According to RPBE at r2SCAN's lattice, N on O's site next to interstitial H in alpha-quartz GeO2 (P3121) (charge +1, C1 symmetry) has a H···A distance (A = nearest acceptor faced by the defect H, here O) of 2.14 Å and a N-H bond distance at the defect site of 1.038 Å.